DFT results

monoclinic SmCOB (Cm) was studied in r²SCAN, where its αe equals 3.05, its electron polaron binding energy equals 191 meV, its electron-polaron mass m_pol equals 1.3 m0, its Fröhlich α (holes) equals 6.15 and its effective LO phonon energy ħω_LO equals 60 meV.

orthorhombic BaCaZnP₂ (Cmc2₁) was studied in r2SCAN+rVV10 and r2SCAN, where its αe equals 0.728, its electron polaron binding energy equals 24 meV, its electron-polaron mass m_pol equals 0.39 m0, its Fröhlich α (holes) equals 0.856, its hole polaron stabilization energy equals 29 meV and its h⁺ polaron eff. mass equals 0.70 m0.